DFT results

La<sub>2</sub>O<sub>2</sub>CN<sub>2</sub> (space group Fmmm, No. 69)
functional: a learned potential, on slabs that it relaxed and DFT didn't
mean surface energy of the equilibrium shape, from slabs that a learned potential relaxed and DFT didn't: 0.65 J/m²
share of the equilibrium shape on its main form of face, from slabs that a learned potential relaxed and DFT didn't: 98 %
flatness of the equilibrium shape, from slabs that a learned potential relaxed and DFT didn't: 1.39
elongation of the equilibrium shape, from slabs that a learned potential relaxed and DFT didn't: 1.03
sphericity of the equilibrium shape, from slabs that a learned potential relaxed and DFT didn't: 0.83